First-principles data

With rev-vdW-DF2//r2SCAN+rVV10, we obtain for the etch step (*O)2TiF2 + HF(g) + H2O(g) → (*O)TiF3 + *OH + H2O(g) (HF breaking the Ti-O back bond, with H2O as the proton's relay; once the site has reacted with 1 HF; Ti in place of the reacting Si atom; the site also has a dative bond to *OH) on α-cristobalite SiO2(101) surface with 4.9 single silanols/nm² (1.63 nm² surface cell) (remark: not checked against measurements) an energy change on co-adsorbing the two unreacted molecules (negative means bound) of -1.26 eV, an energy of the separated products relative to the separated reactants of -0.39 eV, an energy of reaction from infinitely separated reactants to surface-bound products prior to desorption of -0.83 eV and a desorption energy of the gas-phase product of 0.45 eV.